First-principles data

We ran r²SCAN on Bi$_{2}$Ti$_{4}$O$_{11}$ (bismuth tetratitanate) (space group #15) and found that its ρ is 6.24 g cm⁻³, its energy relative to competing phases is -5 meV atom⁻¹ and its cohesive energy is 5.96 eV/atom. As measured, it has a density of 6.1 g/cm³ (single crystal, pycnometric).

We ran r²SCAN on AlP (space group Pbam) and found that its bulk elastic modulus is 85 GPa. In experiments on AlP (F-43m), the bulk modulus is 95 GPa.